DFT-PBEsol gives monoclinic Cu2ScAlO4 (space group P2/m) a theoretical smallest valence-to-conduction band gap at the same k-point of 2.063 eV.

DFT-PBE predicts that cubic Sr2GaVO6 (space group Fm-3m) has a theoretical smallest valence-to-conduction band gap at the same k-point of 1.562 eV.

DFT-PBE predicts that tetragonal hafnium oxide (space group P42/nmc) (biaxially strained by +3% in the (001) plane) has a theoretical smallest valence-to-conduction band gap at the same k-point of 4.162 eV. In the lab, unstrained HfO2 (phase not stated) shows a smallest direct gap of 5.9 eV.

HSE06@PBE gives 10H-silicon carbide (space group P3m1) (uniaxially strained by -2% along [0001]) a theoretical smallest valence-to-conduction band gap at the same k-point of 4.182 eV. Measurements on unstrained SiC (3C, F-43m) find a smallest direct gap of 6.0 eV (298 K).

WC gives AsAl2BN4 (space group Pm) a theoretical smallest valence-to-conduction band gap at the same k-point of 2.376 eV.

GLLB-SC gives hexagonal ZrSiC2 (space group P63mc) ((0001) biaxial strain, ε_∥ = +1.5%, ε_⊥ = 0) a theoretical smallest valence-to-conduction band gap at the same k-point of 1.994 eV.

HSE06@PBE predicts that monoclinic SiGe2N4 (space group Pm) has a theoretical smallest valence-to-conduction band gap at the same k-point of 4.224 eV.

HSE06@PBE predicts that rhombohedral ordered ZnSn0.5Ge0.5O3 (space group R3) (uniaxially strained by -1.5% along [0001]) has a theoretical smallest valence-to-conduction band gap at the same k-point of 3.349 eV.

HSE06@PBE gives monoclinic ordered Mg0.5Zn0.5Se (space group Cm) (uniaxially strained by -2.4% along [001]) a theoretical smallest valence-to-conduction band gap at the same k-point of 2.766 eV.

hybrid DFT (HSE06) gives WMoSe2Te2 (space group P3m1) (+1.5% uniaxial strain along [11-20]) a theoretical smallest valence-to-conduction band gap at the same k-point of 1.532 eV.

PBE0@PBE gives monoclinic ordered MgS0.75Te0.25 (space group Pm) (uniaxially strained by +2.25% along [010]) a theoretical smallest valence-to-conduction band gap at the same k-point of 3.820 eV.

hybrid DFT (HSE06) gives rhombohedral SnSi6C7 (space group R3m) a theoretical smallest valence-to-conduction band gap at the same k-point of 3.375 eV.